DFT results

Crystal  Case  Method  Remark  Ga 1s binding energy shift without final-state effects, relative to the Ga average in the defect-free film [eV]  Initial-state ΔBE(Ga 1s) vs. the same atom without the defect [eV]
a-In-Ga-O (cation ratio In:Ga = 1:2)  Ga atom (bonded to 4 O; to 5 O without the defect; 2.03 Å from the defect) at an O vacancy (charge +2; the missing O was bonded to 1 In and 2 Ga; nearest metals Ga at 2.0 Å, Ga at 2.1 Å, In at 2.2 Å, Ga at 3.3 Å and Ga at 3.5 Å)  r2SCAN meta-GGA  not checked against measurements; a learned potential made the glass; without the cell's charged background, about 0.2 eV higher per unit of positive charge; with the core hole its sign may differ  0.57  0.62
amorphous In-Ga oxide (In:Ga = 1:5)  Ga atom (bonded to 4 O; 2.91 Å from the defect) at interstitial H (charge -1; as a hydroxyl; nearest metals Ga at 2.4 Å, In at 2.6 Å, Ga at 2.6 Å, Ga at 2.9 Å and In at 3.2 Å)  r2SCAN meta-GGA  not checked against measurements; a learned potential made the glass; metals trap two of the electrons, and in HSE06 such forms are almost never as stable as charge +1; includes a lasting rearrangement of the glass; without the cell's charged background, about 0.2 eV higher per unit of positive charge; with the core hole its sign may differ  0.04  0.54
a-Ga-Zn-O (cation ratio Ga:Zn = 2:1)  Ga atom (bonded to 5 O; 3.60 Å from the defect) at an O vacancy holding one H (charge +1; as H on metal; the missing O was bonded to 2 Ga and 1 Zn; nearest metals Ga at 1.7 Å, Zn at 1.8 Å, Ga at 3.0 Å, Zn at 3.3 Å and Ga at 3.5 Å)  r2SCAN meta-GGA  not checked against measurements; a learned potential made the glass; without the cell's charged background, about 0.2 eV higher per unit of positive charge; with the core hole its sign may differ  -0.33  -0.13
InGaZnO4 (amorphous, quench rate = 3 K/ps)  Ga atom (with a share of the trapped electrons; neighbours O at 1.91, 1.93 and 1.97 Å; nearest metal Zn at 2.42 Å; 3.77 Å from the defect) at interstitial H (charge -1; as a hydroxyl; nearest metals Zn at 2.5 Å, In at 2.6 Å, In at 2.7 Å, In at 2.7 Å and In at 2.7 Å)  r2SCAN meta-GGA  not checked against measurements; a learned potential made the glass; metals trap two of the electrons, and in HSE06 such forms are almost never as stable as charge +1; includes a lasting rearrangement of the glass; without the cell's charged background, about 0.2 eV higher per unit of positive charge; with the core hole its sign may differ  -0.10  -0.04
amorphous In-Ga-Zn oxide (In:Ga:Zn = 10:1:1)  Ga atom (bonded to 5 O; 3.99 Å from the defect) at an O vacancy with one H 3.6 Å away (charge -1; as H on metal; the missing O was bonded to 3 In and 1 Zn; the metals nearest to the vacant site are In at 1.7 Å, In at 2.0 Å, In at 2.3 Å, In at 3.5 Å and In at 3.9 Å)  r2SCAN meta-GGA  not checked against measurements; a learned potential made the glass; it may ionize in a larger cell; metals trap two of the electrons, and in HSE06 such forms are almost never as stable as charge +1; without the cell's charged background, about 0.2 eV higher per unit of positive charge; with the core hole its sign may differ  0.30  0.06
amorphous In-Ga-Zn oxide (In:Ga:Zn = 1:3:6)  Ga atom (neighbours O at 1.83, 1.88 and 1.94 Å; H at 1.57 Å; nearest metal Zn at 3.04 Å; 1.57 Å from the defect) at an O vacancy with one H 4.2 Å away (charge -1; as H on metal; the missing O was bonded to 1 Ga and 3 Zn; the metals nearest to the vacant site are Zn at 1.4 Å, Zn at 1.4 Å, Zn at 1.6 Å, Zn at 3.4 Å and Zn at 3.4 Å)  r2SCAN meta-GGA  not checked against measurements; a learned potential made the glass; metals trap two of the electrons, and in HSE06 such forms are almost never as stable as charge +1; without the cell's charged background, about 0.2 eV higher per unit of positive charge; with the core hole its sign may differ  0.03  -0.09
a-Ga-Zn-O (cation ratio Ga:Zn = 1:1)  Ga atom (bonded to 4 O; 3.83 Å from the defect) at an O vacancy holding one H (charge -1; as H on metal; the missing O was bonded to 1 Ga and 3 Zn; nearest metals Zn at 1.7 Å, Ga at 1.7 Å, Zn at 1.8 Å, Zn at 2.1 Å and Zn at 3.7 Å)  r2SCAN meta-GGA  not checked against measurements; a learned potential made the glass; it may ionize in a larger cell; metals trap two of the electrons; without the cell's charged background, about 0.2 eV higher per unit of positive charge; with the core hole its sign may differ  -0.09  -0.06
amorphous indium gallium zinc oxide with an atomic ratio of In:Ga:Zn = 2:3:1  Ga atom (bonded to 4 O; 3.68 Å from the defect) at an O vacancy holding one H (charge -1; as H on metal; the missing O was bonded to 3 In; nearest metals In at 1.8 Å, In at 2.3 Å, In at 2.5 Å, Zn at 2.9 Å and Ga at 3.0 Å)  r2SCAN meta-GGA  not checked against measurements; a learned potential made the glass; metals trap two of the electrons, and in HSE06 such forms are almost never as stable as charge +1; without the cell's charged background, about 0.2 eV higher per unit of positive charge; with the core hole its sign may differ  -0.09  -0.04
a-Ga-Zn-O (cation ratio Ga:Zn = 5:1)  Ga atom (with a share of the trapped electrons; neighbours O at 1.87, 1.89 and 1.91 Å; nearest metal Ga at 2.42 Å; 1.61 Å from the defect) at an O vacancy holding one H (charge -1; as H on metal; the missing O was bonded to 2 Ga and 1 Zn; nearest metals Ga at 1.6 Å, Ga at 1.6 Å, Zn at 2.3 Å, Ga at 2.9 Å and Ga at 3.1 Å)  r2SCAN meta-GGA  not checked against measurements; a learned potential made the glass; metals trap two of the electrons; without the cell's charged background, about 0.2 eV higher per unit of positive charge; with the core hole its sign may differ  -0.20  0.17
a-In-Ga-O (cation ratio In:Ga = 2:1)  Ga atom (bonded to 4 O; 3.84 Å from the defect) at an O vacancy holding one H (charge -1; as H on metal; the missing O was bonded to 1 In and 2 Ga; nearest metals Ga at 1.7 Å, Ga at 1.9 Å, In at 1.9 Å, In at 3.2 Å and In at 3.3 Å)  r2SCAN meta-GGA  not checked against measurements; a learned potential made the glass; it may ionize in a larger cell; metals trap two of the electrons, and in HSE06 such forms are almost never as stable as charge +1; without the cell's charged background, about 0.2 eV higher per unit of positive charge; with the core hole its sign may differ  0.18  0.16
amorphous In-Ga-Zn oxide (In:Ga:Zn = 2:1:3)  Ga atom (with a share of the trapped electrons; neighbours O at 1.87, 1.88 and 1.92 Å; nearest metal Zn at 2.39 Å; 3.56 Å from the defect) at an O vacancy holding one H (charge -1; as H on metal; the missing O was bonded to 1 In and 3 Zn; nearest metals Zn at 2.0 Å, Zn at 2.2 Å, In at 2.2 Å, Zn at 2.4 Å and Zn at 3.2 Å)  r2SCAN meta-GGA  not checked against measurements; a learned potential made the glass; it may ionize in a larger cell; metals trap two of the electrons, and in HSE06 such forms are almost never as stable as charge +1; without the cell's charged background, about 0.2 eV higher per unit of positive charge; with the core hole its sign may differ  -0.09  0.05
amorphous indium gallium zinc oxide with an atomic ratio of In:Ga:Zn = 1:2:1  Ga atom (neighbours O at 1.87, 1.88, 2.12 and 2.16 Å; H at 1.59 Å; nearest metal Zn at 3.00 Å; 1.59 Å from the defect) at an O vacancy holding one H (charge +1; as H on metal; the missing O was bonded to 1 In and 2 Ga; nearest metals Ga at 1.8 Å, In at 2.3 Å, Zn at 2.8 Å, Zn at 2.8 Å and Zn at 3.1 Å)  r2SCAN meta-GGA  not checked against measurements; a learned potential made the glass; without the cell's charged background, about 0.2 eV higher per unit of positive charge; with the core hole its sign may differ  0.14  0.05